DFT results

| Compound | Case | Functional | Remark | Shortest adsorbate–surface C–Ti distance [Å] | Largest change in hafnium-carbon bond length on adsorption [Å] | Largest change in carbon-hydrogen bond length on adsorption [Å] |
|---|---|---|---|---|---|---|
| HfCp2Me2 adsorbed on TiN(111), with a full layer of O in the places of the next N | molecular adsorption, coverage 1.08 nm⁻² | r2SCAN+rVV10 | an idealized termination; a bond of the surface opens | 2.21 | 0.165 | -0.010 |